{"compound": "HfZrN2", "space_group": "Pmmn", "system": "(001) surface, 16.3 Å film", "method": "HSE06 hybrid DFT", "density of states within about 0.2 eV of the Fermi level [states/eV per atom]": 0.253}
{"compound": "CaYRh4Sn2", "space_group": "#187", "system": "(11-20) surface plane, d_slab = 8.9 Å", "method": "r2SCAN meta-GGA", "density of states within about 0.2 eV of the Fermi level [states/eV per atom]": 0.607}
{"compound": "GaAl4NAs4", "space_group": "Cm", "system": "neutral Al vacancy (site 1 of 4), 50-atom cell", "method": "r2SCAN meta-GGA", "mean outward shift of the defect site's first shell of neighbours [Å]": -0.244, "largest shift of a host atom [Å]": 0.398}
{"compound": "Ba2LaO3", "space_group": "Immm", "method": "SevenNet-0 (machine-learned potential)", "remark": "without LO-TO splitting", "highest zone-center phonon frequency [cm-1]": 297}
{"compound": "RuCo4Ni", "space_group": "Amm2", "method": "WC", "calculated band gap [eV]": 0.00}
{"compound": "MgCdZnSe3", "space_group": "#156", "system": "(11-20) surface plane, d_slab = 8.3 Å", "method": "HISS", "ionization energy [eV]": 6.78}
{"compound": "HfTiAl2", "space_group": "#123", "method": "r2SCAN+SOC", "density of states within about 0.4 eV of the Fermi level [states/eV per atom]": 0.733}
{"compound": "CaPtSi", "space_group": "Pnma", "system": "(010) surface, 6.5 Å film", "method": "r2SCAN meta-GGA", "density of states within about 0.2 eV of the Fermi level [states/eV per atom]": 0.425}
{"compound": "Ba7SrPb2Te10", "space_group": "#38", "method": "HSE06 hybrid DFT", "density [g/cm³]": 5.500, "mean distance to the nearest neighbour [Å]": 3.396, "lattice constant a [Å]": 6.917, "lattice constant b [Å]": 6.918, "lattice constant c [Å]": 34.57, "mean distance from Sr to its 6 nearest neighbours [Å]": 3.446}
{"compound": "Sc7Rh2Se2", "system": "(010) thin film, ~14 Å thick, indexed on the ordered crystal's axes, outermost Rh replaced by Ir", "method": "optB88-vdW", "density of states within about 0.2 eV of the Fermi level [states/eV per atom]": 0.947}
{"compound": "Ag5Al4", "space_group": "#139", "system": "neutral Ag vacancy (next to 6 Ag and 6 Al), 27-atom simulation cell", "method": "DFT (PBEsol)", "density of states within about 0.4 eV of the Fermi level [states/eV per atom]": 0.346}
{"compound": "Ba2GaAl", "space_group": "#160", "system": "neutral Al vacancy, 28-atom supercell, elemental reference states", "method": "MACE-MPA-0 (machine-learned potential)", "formation energy [eV]": 1.07}
{"compound": "MgCd2Zn3Te6", "space_group": "#6", "method": "HSE06 hybrid DFT", "calculated widest gap near the Fermi level [eV]": 1.897, "calculated gap between filled and empty levels [eV]": 1.897}
{"compound": "PbSnS2", "space_group": "#59", "method": "DFT (PBEsol)", "volume [Å³/atom]": 24.5}
{"compound": "Fe3Ge", "space_group": "#221", "system": "Co at the Ge position, sublattice concentration 1/8", "method": "r2SCAN+rVV10", "remark": "doubtful", "net spin moment of the cell [μB]": 63.12}
{"compound": "SnTiNb2S8", "system": "neutral Nb vacancy (site 1 of 2) in a sheet, 36-atom cell", "method": "r2SCAN meta-GGA", "remark": "doubtful", "work function [eV]": 5.81}